Calculated properties

| formula | system | method | remark | result |
|---|---|---|---|---|
| near-interface Si dangling bond with two Si and one O back-bonds at SiO2 on Si-strained Si0.75Ge0.25(001) | 0.7 Å into the Si0.75Ge0.25 from interface 2, total charge 0, reaction: Si-H + HF → Si-F + H2 | r²SCAN | one path at one site in one model; an end point may not be fully relaxed; not checked against measurements | energy of the initial state relative to the neutral passivated site alone and HF in the gas 0.00 eV; energy of the transition state relative to the neutral passivated site alone and HF in the gas 1.23 eV; reaction energy from separated reactants to separated products -1.13 eV |
| a Ge dangling bond (backed by three Ge) near the interface of GeO2 on Ge(001) | 0.9 Å into the Ge from interface 1, total charge 0, reaction: Ge-H + HF → Ge-F + H2 | HSE | one path at one site in one model; may include a change elsewhere in the stack; not checked against measurements | energy of the initial state relative to the neutral passivated site alone and HF in the gas 0.01 eV; energy of the transition state relative to the neutral passivated site alone and HF in the gas 1.78 eV; energy of the final state relative to the neutral passivated site alone and HF in the gas 0.33 eV; reaction energy from separated reactants to separated products 0.16 eV |